With PBEsol on HSE06 geometries, we obtain for Cr on Si's site in 4H-SiC (P63mc) (4H polytype, charge -1, spin 3/2, on the quasi-cubic site of Si, about Cs symmetry, nucleus: Si with 4 C at 1.85 to 1.91 Å, 3.12 Å from the atom with the most spin, mean of 2 alike) (remark: the isotropic part lacks core polarization) an A_iso(²⁹Si) of -10.9 MHz and a ²⁹Si anisotropic HFCC A_aniso (A∥ = A_iso + 2A_aniso) of -0.63 MHz.

With r2SCAN+rVV10, we obtain for HCl adsorbed on hydroxylated rutile SnO₂(110), with 4.7 terminal OH and 4.7 bridging OH per nm² (coverage 0.78 per nm², reacted: split into Cl (unbound) and H (on O), 1 Cl-H bond opened) (remark: not checked against measurements; depends on the slab's thickness; other products may be lower) a reaction energy for chemisorption from the gas, with reaction at the surface (negative = exothermic) of -0.81 eV.

Calculations on Co₂(CO)₈ adsorbate on the clean (111) surface of copper (coverage 1.14 per nm², intact) with rev-vdW-DF2 (remark: the same calculation in r2SCAN+rVV10 missed its lab check; at best metastable, as a reacted form is lower in r2SCAN+rVV10) yield an adsorption energy, defined as E(adsorbate/surface) − E(surface) − E(free adsorbate) of -1.00 eV.

Calculations on Si(OH)₂F-CH₂SiH₃ dissolved in water (before any attack on the bond shown by the dash) with ωB97M-V/SMD//B3LYP-D4 yield a WBI of the Si–C bond to the leaving group of 0.81, an IAO net charge q(Si) of the central atom of 1.91 e, a net atomic charge of the leaving C from IAO population analysis of -1.15 e, a HOMO energy of -11.272 eV and a LUMO energy level (E_LUMO, potentially a diffuse state) of 0.721 eV.

Calculations on Zr incorporated on the Ti sublattice (Zr_Ti) in tetragonal BaTiO₃ (with the pure elements as reservoirs) with r2SCAN with HSE06 band edges (remark: the perfect host is probably unstable at 0 K; not checked against measurements) yield a defect formation energy E^f for a mid-gap Fermi level of -0.79 eV and a thermodynamically stable charge state at E_F = E_VBM + E_g/2 of 0.00 e.

With DFT-r2SCAN, we obtain for Mo substituting for Si at the coincidence interface of tetragonal MoSi2(110) with β-Si3N4(0001) (substituting for Si 1.0 Å from the interface plane, one antisite atom per 0.53 nm², matched at 3:1 surface cells, rotated by 29.9°, Si3N4 strained by 3.1% and 2.8%) (remark: not checked against measurements; an idealized interface, with no sites tried inside the Si3N4) an energy change on moving the solute from a substitutional site in bulk MoSi₂ to the segregation site of -3.28 eV.

Calculations on the reaction Ru(chd)(CO)3* → Ru(chd)(CO)2* + CO* on Ru(0001) precovered with 3.8 NH per nm² (1.59 nm² cell, chd: 1,3-cyclohexadiene) with rev-vdW-DF2 yield a d(Ru–C) at the transition state for the bond being cleaved of 2.67 angstrom, a magnitude of the TS imaginary frequency with the slab atoms held fixed of 113 cm⁻¹, a net Bader charge of the adsorbate at the transition state of -1.35 e and a zero-point energy correction to the forward activation energy of -0.01 eV.

With ωB97X-D3(BJ), we obtain for gaseous CuCl(PH3) (name: chloro(phosphine)copper) a ZPE correction of 0.784 eV, a lowest harmonic vibrational wavenumber of 84 cm⁻¹ and a highest harmonic frequency of 2522 cm⁻¹.

With HSE06 on r2SCAN geometries, we obtain for an In atom (bonded to 5 O; to 6 O without the defect; 2.47 Å from the defect) at an O vacancy holding one H (charge +1; as H on metal; the missing O was bonded to 3 In and 1 Zn; nearest metals Zn at 2.0 Å, In at 2.2 Å, In at 2.5 Å, In at 2.5 Å and In at 3.6 Å) in amorphous In-Ga-Zn-O (In:Ga:Zn = 3:1:2) (remark: such values missed their lab check, which had only other elements; a learned potential made the glass) a quadrupole coupling constant C_Q of ¹¹⁵In of -170 MHz.

With ωB97M-V/SMD//B3LYP-D4, we obtain for the aqueous reaction CH3C(O)OOH + H8Si4 (SMILES [SiH2]1[SiH2][SiH2][SiH2]1) → CH3COOH + H8OSi4 (SMILES O1[SiH2][SiH2][SiH2][SiH2]1) (undissociated molecules at 1 mol/L in pure water, no explicit solvent) (remark: checked against only a few measurements) a Δ_rG(25 °C) of -522.0 kJ mol⁻¹ and an electronic reaction energy ΔE of -531.0 kJ mol⁻¹.

Calculations on the reaction N-[C2H6ClSi]* + Ru(EtCp)2 → N-Ru(EtCp)* + [C2H6ClSi]EtCp (Ru(EtCp)2 = bis(ethylcyclopentadienyl)ruthenium) at a full inhibitor layer of dichlorodimethylsilane (bound by SiMe2Cl2 + H* → SiC2H6Cl* + HCl; 2.6 per nm²), less one molecule per cell, on a-Si₃N₄ with an areal density of 4.3 per nm² for NH₂ and 4.3 per nm² for NH (1.16 nm² cell, gas at 10 Pa) with transition-state theory on ωB97M-V//r2SCAN+rVV10 (remark: not checked against measurements; from a constrained structure, not a true saddle; its edge-sharing tetrahedra may be unusually reactive; one patch of a glass that a learned potential made; the slab has a lower form; with estimated vibrations) yield a base-10 logarithm of the unimolecular rate constant from the adsorbed state in s⁻¹ at 250 °C of -46.6.

With r2SCAN with spin–orbit coupling, we obtain for intermetallic Ca₅Ir (Pnma, orthorhombic) (r2SCAN structure, axes c < a < b) a ρλ along the a axis at constant λ of 31.8 ×10⁻¹⁶ Ω m², a ρλ along the b axis at constant λ of 33.3 ×10⁻¹⁶ Ω m², a ρλ along the c axis at constant λ of 30.9 ×10⁻¹⁶ Ω m² and a resistivity × mean free path (constant MFP, based on direction-averaged conductivity) of 32.0 ×10⁻¹⁶ Ω m².

With DFT-r2SCAN, we obtain for an extra Sc atom in hydrogenated amorphous silicon carbonitride (SiCN:H) with 39% H (charge +3, mean over cells' lowest sites) (remark: this method missed its lab check; the glass is a bond-switching model) a distance from Sc to its nearest neighbor of 2.05 angstrom.

Calculations on an O atom (bonded to 3 Ga; 3.53 Å from the defect) at an O vacancy (charge +2; the missing O was bonded to 4 Ga; nearest metals Ga at 1.9 Å, Ga at 2.1 Å, Ga at 2.4 Å, Ga at 2.6 Å and Ga at 3.1 Å) in non-crystalline Ga₂O₃ with HSE06 on r2SCAN geometries (remark: such values missed their lab check; a learned potential made the glass) yield a ¹⁷O quadrupolar coupling constant C_Q of 6.31 MHz.

Calculations on a full inhibitor layer of (dimethylamino)trimethylsilane (bound by SiMe3(NMe2) → SiC3H9* + C2H6N*) on (2×1)-O/Mo(110) with 1/2 ML of O at 3-fold sites (1.82 nm² cell, 1.1 molecules per nm²) with r2SCAN+rVV10 (remark: sensitive to the site) yield a diameter of the largest gap after removing the most weakly bound molecule of 8.4 angstrom, a fractional coverage based on van der Waals radii of 0.60, a maximum opening diameter of 3.1 angstrom and a mean h_top of the molecules, measured from the surface of 3.8 angstrom.

Calculations on a (101)-oriented surface of nickel silicide Ni₂Si (Pnma, orthorhombic) (outer planes as cut: Si/Ni/Ni/Ni at depths of 0.0/0.2/0.3/0.7 Å, axes: 5.0 × 3.7 × 7.0 Å) with RPBE//rev-vdW-DF2 (remark: not checked against measurements) yield a work function of 4.57 eV. In experiments on Ni2Si (Pnma), the work function is 4.9 eV.

Calculations on a Zn atom (neighbours O at 1.91, 1.94, 2.05 and 2.07 Å; nearest metal Zn at 2.86 Å; 2.52 Å from the defect) at interstitial H (charge +1; as a hydroxyl; nearest metals Zn at 2.5 Å, Zn at 2.5 Å, Zn at 2.5 Å, Zn at 2.6 Å and Zn at 2.7 Å) in amorphous In-Zn oxide (In:Zn = 1:3) with r2SCAN ΔSCF (remark: not checked against measurements; a learned potential made the glass; without the cell's charged background, about 0.2 eV higher per unit of positive charge) yield a ΔBE(Zn 2p) relative to the Zn mean in the defect-free film of -0.13 eV.

Calculations on the reaction SiBr3Cl* → SiBr3* + Cl* on Si-terminated C54-TiSi2(111) with r2SCAN+rVV10//rev-vdW-DF2 (remark: the same calculation in rev-vdW-DF2 missed its lab check) yield an activation barrier relative to the adsorbed reactant of 0.68 eV and an E_TS relative to the gas-phase reactant of 0.20 eV.

With rev-vdW-DF2 on r2SCAN+rVV10 geometries, we obtain for the reaction Si-O + H2O → Si-OH + H-O of one molecule with one Si-O bond in glassy Hf₂Si₂O₅N₂ (at one 1.64 Å bond picked for a low transition state, with the attacked Si bonded to 3 O and 1 N, and the leaving O to 1 Si and 2 Hf at angles of 90° and 138° to the bond) (remark: barely checked against measurements; a learned potential made the glass; other bonds change too; probably about 0.2 eV too low, to judge by coupled cluster on molecules; the search is unsure in glasses with a metal; includes the molecule's move from another atom, where it may react more easily; the attacked bond doesn't fully break) an E_a (from the molecule's lowest state next to the bond) of 0.68 eV.

Calculations on SiHI* on mixed Ru/Si-terminated RuSi(110) (CsCl structure) with optB88-vdW//rev-vdW-DF2 (remark: the same calculation in rev-vdW-DF2 missed its lab check) yield a reaction energy to form it from the gases SiH₄, HI and H₂ of -1.76 eV.

Calculations on V_O in amorphous In-Zn-O (In:Zn = 2:1 at. ratio) (mean over O sites bonded to 4 In) with DFT-r2SCAN (remark: a learned potential made the glass; not checked against measurements) yield an energy relative to the mean O site, charge state +2 of 0.07 eV.

With r2SCAN ΔSCF on r2SCAN+rVV10 geometries, we obtain for an O atom (bonded to C and Al, and to Hf of the surface) of intact adsorbed AlMe2(OiPr) on hydroxylated (1̄11) surface of monoclinic HfO₂ with 2.3 terminal and 2.3 bridging OH groups per nm² (coverage 0.76 per nm²) (remark: not checked against measurements) an O 1s binding energy shift relative to O bonded to C and Al in gas-phase AlMe2(OiPr) of -0.45 eV, an initial-state part of the O 1s shift (relative to O bonded to C and Al in gaseous AlMe2(OiPr)) of 1.01 eV and a final-state (screening) part of the O 1s shift (relative to O bonded to C and Al in gaseous AlMe2(OiPr)) of -1.46 eV.

With ωB97M-V//ωB97X-D3(BJ), we obtain for gaseous IrF2Cl2 (name: dichlorodifluoroiridium) a ground-state 2S + 1 value of 4.

With LAK on r2SCAN geometries, we obtain for an O atom (bonded to 1 In, 1 Ga and 1 Zn; 2.70 Å from the defect) at an O vacancy holding one H (charge +1; as H on metal; the missing O was bonded to 1 In, 1 Ga and 2 Zn; nearest metals Ga at 1.9 Å, Zn at 2.0 Å, In at 2.1 Å, Zn at 2.6 Å and Ga at 3.5 Å) in amorphous InGaZnO₄ generated with a cooling rate of 270 K/ps (remark: such values missed their lab check; a learned potential made the glass) a ¹⁷O quadrupolar coupling constant C_Q of 4.22 MHz.